Simulation summary

At the B3LYP-D4/C-PCM level, the first transition state in the aqueous oxidation of the Si-Si bond of SiH(SiH3)(OH)-SiH3 (a cluster model of silicon) by HO2⁻ (3 further explicit waters, etchant at 1 mol/L, multistep oxidation; at this point: Si-O forms) shows a Si-Si bond distance (bond to the leaving group) of 2.347 Å, an imaginary frequency (absolute value) of 89 cm-1, a silicon–oxygen separation along the forming bond of 2.314 Å and an angle θ between the incipient bond and the bond to the leaving group (LG) of 79 °.
According to B3LYP-D4/C-PCM, the first transition state in the aqueous oxidation of the Si-Si bond of Si(OH)-Si at a corner of a ten-atom cage cut from silicon and capped with H, as on a (111) face (a cluster model of silicon) by peracetic acid (3 further explicit waters, etchant at 1 mol/L, multistep oxidation; at this point: Si-O forms and 2 H transfers) has a Si-Si bond distance (bond to the leaving group) of 2.444 Å, an imaginary frequency (absolute value) of 481 cm-1, a silicon–oxygen separation along the forming bond of 2.063 Å and an angle θ between the incipient bond and the bond to the leaving group (LG) of 171 °.
According to B3LYP-D4/C-PCM, the transition state in the aqueous cleavage of the Si-Si bond of SiH3-SiH3 (a cluster model of silicon) by HF with HCl (3 further explicit waters, etchant at 1 mol/L, its parts already together, direct path with no adduct; at this point: Si-F forms, Si-Si breaks and 2 H transfers) has a Si-Si bond distance (bond to the leaving group) of 2.656 Å, an imaginary frequency (absolute value) of 150 cm-1, a silicon–fluorine separation along the forming bond of 1.785 Å and an angle θ between the incipient bond and the bond to the leaving group (LG) of 169 °.
At the B3LYP-D4/C-PCM level, the third transition state in the aqueous oxidation of the Si-Si bond of Si(SiH3)(OH)2-SiH3 (a cluster model of silicon) by H2O2 (3 further explicit waters, etchant at 1 mol/L, multistep oxidation; at this point: Si-O forms, Si-Si breaks, O-O breaks and 3 H transfers) shows a Si-Si bond distance (bond to the leaving group) of 2.467 Å and an imaginary frequency (absolute value) of 374 cm-1.
According to B3LYP-D4/C-PCM, the first transition state in the aqueous oxidation of the Si-Si bond of Si(OH)F2-SiH3 (a cluster model of silicon) by HO2⁻ (3 further explicit waters, etchant at 1 mol/L, multistep oxidation; at this point: Si-O forms and 2 H transfers) has a Si-Si bond distance (bond to the leaving group) of 2.331 Å, an imaginary frequency (absolute value) of 590 cm-1, a silicon–oxygen separation along the forming bond of 2.942 Å and an angle θ between the incipient bond and the bond to the leaving group (LG) of 67 °.
According to B3LYP-D4/C-PCM, the second intermediate in the aqueous cleavage of the Si-Si bond of Si(SiH3)F2-SiH3 (a cluster model of silicon) by water (helped by F⁻) (3 further explicit waters, etchant at 1 mol/L, associative path; at this point: with the bond broken and a new group on the center) has a Si-Si bond distance (bond to the leaving group) of 4.224 Å, a new-bond length d(Si–O) of 1.619 Å and an angle of the new bond relative to the bond to the leaving group of 91 °.
According to B3LYP-D4/C-PCM, aqueous Si(OH)-Si under the dimer of a nine-atom cage cut from Si(100) and capped with H (pre-attack state, target bond denoted by the dash) has a Si-Si bond distance (bond to the leaving group) of 2.359 Å.
According to B3LYP-D4/C-PCM, the intermediate in the aqueous oxidation of the Si-Si bond of SiH2-Si on an edge of a ten-atom cage cut from silicon and capped with H, as on a (100) face (a cluster model of silicon) by HO2⁻ (3 further explicit waters, etchant at 1 mol/L, multistep oxidation; at this point: adduct) has a Si-Si bond distance (bond to the leaving group) of 2.366 Å, a new-bond length d(Si–O) of 1.859 Å and an angle of the new bond relative to the bond to the leaving group of 86 °.
At the B3LYP-D4/C-PCM level, the first transition state in the aqueous cleavage of the Si-Si bond of SiH(OH)-Si on an edge of a ten-atom cage cut from silicon and capped with H, as on a (100) face (a cluster model of silicon) by HF (3 further explicit waters, etchant at 1 mol/L, associative path; at this point: Si-F forms and 2 H transfers) shows a Si-Si bond distance (bond to the leaving group) of 2.366 Å, an imaginary frequency (absolute value) of 356 cm-1, a silicon–fluorine separation along the forming bond of 1.910 Å and an angle θ between the incipient bond and the bond to the leaving group (LG) of 87 °.
At the B3LYP-D4/C-PCM level, the first transition state in the aqueous cleavage of the Si-Si bond of Si(AsH2)(SiH3)(OH)-SiH3 (a cluster model of silicon with arsenic) by HF (3 further explicit waters, etchant at 1 mol/L, associative path; at this point: Si-F forms and 2 H transfers) shows a Si-Si bond distance (bond to the leaving group) of 2.348 Å, an imaginary frequency (absolute value) of 414 cm-1, a silicon–fluorine separation along the forming bond of 1.948 Å and an angle θ between the incipient bond and the bond to the leaving group (LG) of 90 °.
At the B3LYP-D4/C-PCM level, the first intermediate in the aqueous cleavage of the Si-Si bond of Si(AsH2)(SiH3)(OH)-SiH3 (a cluster model of silicon with arsenic) by HF2⁻ (3 further explicit waters, etchant at 1 mol/L, associative path; at this point: adduct) shows a Si-Si bond distance (bond to the leaving group) of 2.346 Å, a new-bond length d(Si–F) of 1.795 Å and an angle of the new bond relative to the bond to the leaving group of 94 °.
At the B3LYP-D4/C-PCM level, the second transition state in the aqueous cleavage of the Si-Si bond of SiH2(SiH3)-SiH3 (a cluster model of silicon) by H2F3⁻ (3 further explicit waters, etchant at 1 mol/L, associative path; at this point: Si-Si breaks and 2 H transfers) shows a Si-Si bond distance (bond to the leaving group) of 3.321 Å and an imaginary frequency (absolute value) of 508 cm-1.
According to ωB97X-D3(BJ), the formation of Ir(SiH3)2Cl(CO)2 from IrCl(CO)2 and Si2H6 by gas-phase oxidative addition has a distance between the formerly bonded Si atoms in the product of 2.91 Å, a Mayer bond order of the broken Si–Si bond in the product of 0.23, a newly formed Ir–Si bond distance in the product of 2.35 Å, a Mayer bond order (MBO) of the newly formed Ir–Si bond in the product of 0.88 and a Hirshfeld charge of the iridium atom in the product of 0.02 e.
According to B3LYP-D4/C-PCM, the second intermediate in the aqueous cleavage of the Si-Si bond of SiH(SiH3)2-SiH3 (a cluster model of silicon) by water (helped by ethylenediamine) (3 further explicit waters, etchant at 1 mol/L, associative path; at this point: with the bond broken and a new group on the center) has a Si-Si bond distance (bond to the leaving group) of 6.580 Å, a new-bond length d(Si–O) of 1.623 Å and an angle of the new bond relative to the bond to the leaving group of 35 °.
At the B3LYP-D4/C-PCM level, the first transition state in the aqueous cleavage of the Si-Si bond of Si(NH2)3-SiH3 (a cluster model of silicon-rich nitride) by HF (3 further explicit waters, etchant at 1 mol/L, associative path; at this point: Si-O forms) shows a Si-Si bond distance (bond to the leaving group) of 2.337 Å, an imaginary frequency (absolute value) of 67 cm-1, a silicon–oxygen separation along the forming bond of 2.503 Å and an angle θ between the incipient bond and the bond to the leaving group (LG) of 78 °.
At the B3LYP-D4/C-PCM level, the first intermediate in the aqueous cleavage of the Si-Si bond of Si(OSiH3)(SiH3)2-SiH3 (a cluster model of silicon under its native oxide) by water (3 further explicit waters, in pure water, associative path; at this point: adduct) shows a Si-Si bond distance (bond to the leaving group) of 2.350 Å.
At the ωB97X-D3(BJ) level, the transition state of the gas-phase oxidative addition Pt(acac)2 + Si2H6 → Pt(SiH3)2(acac)2 (singlet path; acac: acetylacetonate) shows a breaking Si–Si bond length of 2.46 Å, a MBO of the breaking Si–Si bond of 0.90 and an interatomic distance R(Pt-Si) of the incipient bond of 2.63 Å.
According to B3LYP-D4/C-PCM, the second intermediate in the aqueous cleavage of the Si-Si bond of Si(OSiH3)(SiH3)2-SiH3 (a cluster model of silicon under its native oxide) by water (3 further explicit waters, in pure water, associative path; at this point: with the bond broken and a new group on the center) has a Si-Si bond distance (bond to the leaving group) of 4.060 Å.
At the B3LYP-D4/C-PCM level, the first intermediate in the aqueous cleavage of the Si-Si bond of SiH2(OH)-Si(GeH3)3 (a cluster model of SiGe) by HF2⁻ (3 further explicit waters, etchant at 1 mol/L, associative path; at this point: adduct) shows a Si-Si bond distance (bond to the leaving group) of 2.369 Å, a new-bond length d(Si–F) of 1.836 Å and an angle of the new bond relative to the bond to the leaving group of 89 °.
According to B3LYP-D4/C-PCM, the transition state in the aqueous oxidation of the Si-Si bond of SiH(GeH3)2-SiH3 (a cluster model of SiGe) by peracetic acid (3 further explicit waters, etchant at 1 mol/L, one-step oxidation; at this point: 2 Si-O bonds form, Si-Si breaks, O-O breaks and 2 H transfers) has a Si-Si bond distance (bond to the leaving group) of 2.432 Å, an imaginary frequency (absolute value) of 488 cm-1, a silicon–oxygen separation along the forming bond of 2.628 Å and an angle θ between the incipient bond and the bond to the leaving group (LG) of 42 °.
According to B3LYP-D4/C-PCM, the intermediate in the aqueous oxidation of the Si-Si bond of Si(SiH3)(SnH3)(OH)-SiH3 (a cluster model of SiGeSn) by HO2⁻ (3 further explicit waters, etchant at 1 mol/L, multistep oxidation; at this point: with the bond whole) has a Si-Si bond distance (bond to the leaving group) of 2.345 Å.
According to B3LYP-D4/C-PCM, the first transition state in the aqueous cleavage of the Si-Si bond of SiH3-SiH3 (a cluster model of silicon) by OH⁻ (3 further explicit waters, etchant at 1 mol/L, associative path; at this point: Si-O forms) has a Si-Si bond distance (bond to the leaving group) of 2.337 Å, an imaginary frequency (absolute value) of 108 cm-1, a silicon–oxygen separation along the forming bond of 2.357 Å and an angle θ between the incipient bond and the bond to the leaving group (LG) of 79 °.
According to B3LYP-D4/C-PCM, the second transition state in the aqueous oxidation of the Si-Si bond of Si(SiH3)F2-SiH3 (a cluster model of silicon) by H2SO5 (3 further explicit waters, etchant at 1 mol/L, its parts already together, multistep oxidation; at this point: Si-O forms, Si-Si breaks, O-O breaks and H transfer) has a Si-Si bond distance (bond to the leaving group) of 2.414 Å and an imaginary frequency (absolute value) of 392 cm-1.
At the B3LYP-D4/C-PCM level, the second transition state in the aqueous oxidation of the Si-Si bond of Si(OH)3-SiH3 (a cluster model of silicon) by HO2⁻ (4 further explicit waters, etchant at 1 mol/L, multistep oxidation; at this point: Si-O forms, Si-Si breaks, O-O breaks and H transfer) shows a Si-Si bond distance (bond to the leaving group) of 2.487 Å and an imaginary frequency (absolute value) of 492 cm-1.